Computed values

Compound; Symmetry; System; Functional; Remark; Result
Na3LiI4; Cmmm; Pb substituting for Na (site 2 of 2), 1 in 12; r2SCAN+rVV10; -; "total spin moment per cell 1 μB; largest on-site spin moment 0.456 μB"
Mg3BN3; P4/mmm, No. 123; substitutional Cu on the Mg site (5-fold site), substituted fraction x = 1/24; EV93; doubtful; total spin moment per cell 0.997 μB
LaZrSbO6; P312, No. 149; substitutional N on the O site, 5.56% N substitution; r2SCAN+D3(BJ); -; "total spin moment per cell 1 μB; largest on-site spin moment 0.719 μB"
SiS2; P21/c; In substituting for Si, 1 in 12; rVV10; -; "total spin moment per cell 0.933 μB; largest on-site spin moment 0.126 μB"